At the DFT (r2SCAN) level, ScAlN<sub>2</sub> [No. 156] (uniaxial strain ∥ [11-20]: -2.25%, transverse dimensions constant) shows a strain energy of 5.850 meV per atom and an axial stress under uniaxial loading (tensile positive) of -6.643 GPa. According to r²SCAN+rVV10, Al<sub>2</sub>PSb [No. 160] (biaxial ε<sub>∥</sub> = -3%, (10-10) plane) has a strain energy of 20.72 meV per atom and an average of the two in-plane principal stresses (tension taken as positive) of -4.602 GPa. At the PET-OMat-S (machine-learned potential) level, Ba3Hf2O7 [I4/mmm] (-1.5% biaxial strain in the (100) plane) shows a strain energy of 6.289 meV per atom and an average of the two in-plane principal stresses (tension taken as positive) of -4.337 GPa. At the DFT (PBEsol) level, SnGe4SSe4 [R3m] (-2% uniaxial strain along [0001]) (remark: doubtful: it relaxed to a cell whose proportions differ from the given one's by over 8%) shows a strain energy of 1.250 meV per atom and an axial stress under uniaxial loading (tensile positive) of -0.941 GPa. At the GAM level, Sn<sub>4</sub>Se<sub>3</sub>Te [No. 166] (biaxial ε<sub>∥</sub> = +1.5%, (0001) plane) shows a strain energy of 2.797 meV per atom and an average of the two in-plane principal stresses (tension taken as positive) of 0.952 GPa. According to EAM (force field), CoNi<sub>2</sub> [No. 139] (biaxial ε<sub>∥</sub> = +1%, (001) plane) has a strain energy of 1.498 meV per atom and an average of the two in-plane principal stresses (tension taken as positive) of 2.011 GPa. At the BLYP level, MgCu<sub>2</sub>SiSeTe<sub>3</sub> [No. 8] (biaxially strained by +2.25% in the (001) plane, cell otherwise fixed) shows a strain energy of 7.791 meV per atom and an average of the two in-plane principal stresses (tension taken as positive) of 1.877 GPa. According to rVV10, SiP [No. 12] (-1.5% uniaxial deformation along [010]) has a strain energy of 2.198 meV per atom and an axial stress under uniaxial loading (tensile positive) of -2.276 GPa. At the PET-OMAD-S+D3(BJ) (machine-learned potential) level, GaAl<sub>3</sub>N<sub>4</sub> [No. 115] (biaxially strained by -3.6% in the (001) plane, cell otherwise fixed) shows a strain energy of 40.62 meV per atom and an average of the two in-plane principal stresses (tension taken as positive) of -18.54 GPa. According to PET-OMat-S (machine-learned potential), YScGaN<sub>3</sub> [No. 156] (+1.5% uniaxial deformation along [1-100]) has a strain energy of -0.212 meV per atom and an axial stress under uniaxial loading (tensile positive) of -0.740 GPa. According to DFT (LDA), PbTi2SnO6 [Amm2] (+1.2% biaxial strain in the (001) plane) (remark: doubtful: it relaxed to a cell whose proportions differ from the given one's by over 8%) has a strain energy of 1.567 meV per atom and an average of the two in-plane principal stresses (tension taken as positive) of 1.844 GPa. According to r²SCAN+D4, In<sub>2</sub>Ga<sub>2</sub>SSe<sub>3</sub> [No. 6] (biaxial ε<sub>∥</sub> = -1%, (001) plane) has a strain energy of 1.719 meV per atom and an average of the two in-plane principal stresses (tension taken as positive) of -1.062 GPa. According to DFT (r2SCAN), TaMnIrAl [No. 216] (uniaxial strain ∥ [111]: +1.5%, transverse dimensions constant) has a strain energy of 4.267 meV per atom and an axial stress under uniaxial loading (tensile positive) of 6.362 GPa. According to PET-OMat-S (machine-learned potential), monoclinic WO<sub>3</sub> [No. 14] (uniaxial strain ∥ [100]: -3%, transverse dimensions constant) (remark: doubtful) has a strain energy of 7.889 meV per atom and an axial stress under uniaxial loading (tensile positive) of -5.945 GPa. At the GFN1-xTB (tight binding) level, lonsdaleite Ge (+1% uniaxial deformation along [1-100]) shows a strain energy of 0.683 meV per atom and an axial stress under uniaxial loading (tensile positive) of 0.916 GPa. At the r²SCAN+D3(BJ) level, 3R-MoS<sub>2</sub> [No. 160] (biaxial ε<sub>∥</sub> = -1.6%, (0001) plane) shows a strain energy of 8.872 meV per atom and an average of the two in-plane principal stresses (tension taken as positive) of -4.920 GPa. At the DFT (r2SCAN) level, chalcopyrite CdGeAs2 [I-42d] (-3% uniaxial strain along [110]) shows a strain energy of 6.050 meV per atom and an axial stress under uniaxial loading (tensile positive) of -2.589 GPa. At the N12 level, Mg2Cd4TeSSe4 [C2/m] (-0.75% biaxial strain in the (001) plane) shows a strain energy of 1.062 meV per atom and an average of the two in-plane principal stresses (tension taken as positive) of -0.827 GPa. According to DFT (PBEsol), Fr<sub>2</sub>BaSrF<sub>6</sub> [No. 225] (biaxially strained by +2% in the (111) plane, cell otherwise fixed) has a strain energy of 4.841 meV per atom and an average of the two in-plane principal stresses (tension taken as positive) of 1.585 GPa. According to DFT (LDA), CaPb2SnTe4 [P4/mmm] (+1.2% biaxial strain in the (001) plane) has a strain energy of 3.742 meV per atom and an average of the two in-plane principal stresses (tension taken as positive) of 1.534 GPa. According to MACE-MPA-0 (machine-learned potential), BaSrCu<sub>3</sub>O<sub>5</sub> [No. 38] (biaxial ε<sub>∥</sub> = -2%, (001) plane) has a strain energy of 5.592 meV per atom and an average of the two in-plane principal stresses (tension taken as positive) of -3.159 GPa. At the DFT (PBEsol) level, Al5As2Sb3 [I-4m2] (+2% biaxial strain in the (001) plane) shows a strain energy of 5.575 meV per atom and an average of the two in-plane principal stresses (tension taken as positive) of 1.661 GPa. At the rev-vdW-DF2 level, rhombohedral graphite (C) (biaxial ε<sub>∥</sub> = -2.4%, (0001) plane) shows a strain energy of 42.37 meV per atom and an average of the two in-plane principal stresses (tension taken as positive) of -33.68 GPa. According to MACE-MPA-0 (machine-learned potential), Ga<sub>4</sub>BAs<sub>5</sub> [No. 160] (uniaxial strain ∥ [11-20]: +1%, transverse dimensions constant) has a strain energy of 0.820 meV per atom and an axial stress under uniaxial loading (tensile positive) of 1.198 GPa.